1. O at the Σ11 (113)[1-10] symmetric tilt grain boundary in fcc Cu, interstitial, 4.72 solute atoms per nm²: PBEsol + Landauer transport (remark: the same calculation in r2SCAN missed its lab check on pure metals' clean boundaries; may not be converged) additional specific resistance due to the solute 0.596 fΩ m², RA 0.661 fΩ m², average probability of electron reflection 42.9 %, specific Landauer conductance (per unit area) 0.6488 ×10¹⁵ S/m²
2. interstitial O solute atom at the Σ27 asymmetric grain boundary of bcc Mo, (1 -4 1)/(-11 -4 5), 35.4°, site ranked 1 of 87 by stability with a machine-learned interatomic potential (1 = most stable), 0.79 solute atoms/nm²: r2SCAN + Landauer transport (remark: this method missed its lab check on pure metals' clean boundaries; the solute changed the boundary's structure) additional specific resistance due to the solute 0.027 fΩ m², RA 0.972 fΩ m², mean electron reflectance with the (1 -4 1) grain as the incident side 54.6 %, mean electron reflectance with the (-11 -4 5) grain as the incident side 53.9 %, specific Landauer conductance (per unit area) 0.5581 ×10¹⁵ S/m²
3. P at the (11-21)[1-100] symmetric tilt grain boundary in hcp Ru, substituting for Ru, 1.19 solute atoms per nm²: LAK + Landauer transport (remark: the same calculation in r2SCAN missed its lab check on pure metals' clean boundaries; may not be converged) additional specific resistance due to the solute 0.108 fΩ m², RA 0.505 fΩ m², average probability of electron reflection 44.2 %, specific Landauer conductance (per unit area) 0.8749 ×10¹⁵ S/m²
4. Σ5 (210) symmetric tilt grain boundary about the [001] axis in L12 Al3Sc, with Ag substituting for Al, solute coverage 2.68 atoms/nm²: LAK + Landauer transport (remark: the same calculation in r2SCAN missed its lab check on pure metals' clean boundaries; may not be converged) additional specific resistance due to the solute 0.79 fΩ m², RA 2.35 fΩ m², average probability of electron reflection 57.5 %, specific Landauer conductance (per unit area) 0.2443 ×10¹⁵ S/m²
5. S_Al substitution at the Σ3 (111)[1-10] STGB in CsCl-type NiAl, solute coverage 7.04 atoms/nm²: LAK + Landauer transport (remark: the same calculation in r2SCAN missed its lab check on pure metals' clean boundaries; the solute changed the boundary's structure; may not be converged) additional specific resistance due to the solute 1.22 fΩ m², RA 1.93 fΩ m², average probability of electron reflection 67.6 %, specific Landauer conductance (per unit area) 0.3494 ×10¹⁵ S/m²
6. F solute at the 52.2° asymmetric (3 -4 0)/(2 -11 10) boundary, Σ75, in FCC Ir, lowest arrangement found, 3.61 solute atoms per nm²: LAK + Landauer transport (remark: the same calculation in r2SCAN missed its lab check on pure metals' clean boundaries; the solute changed the boundary's structure) additional specific resistance due to the solute 0.151 fΩ m², RA 0.767 fΩ m², mean electron reflectance with the (3 -4 0) grain as the incident side 60.7 %, mean electron reflectance with the (2 -11 10) grain as the incident side 60.1 %, specific Landauer conductance (per unit area) 0.7875 ×10¹⁵ S/m²
7. Al at the Σ5 (001) twist grain boundary in fcc Rh, substituting for Rh, 1.38 solute atoms per nm²: PBEsol + Landauer transport (remark: the same calculation in r2SCAN missed its lab check on pure metals' clean boundaries; may not be converged) additional specific resistance due to the solute 0.038 fΩ m², RA 0.460 fΩ m², average probability of electron reflection 52.1 %, specific Landauer conductance (per unit area) 1.133 ×10¹⁵ S/m²
8. Cu_Al substitution at the Σ3 (112)[1-10] STGB in CsCl-type RuAl, solute coverage 4.59 atoms/nm²: LAK + Landauer transport (remark: the same calculation in r2SCAN missed its lab check on pure metals' clean boundaries; a lower, rearranged form isn't counted; may not be converged) additional specific resistance due to the solute 0.42 fΩ m², RA 1.12 fΩ m², average probability of electron reflection 60.4 %, specific Landauer conductance (per unit area) 0.5405 ×10¹⁵ S/m²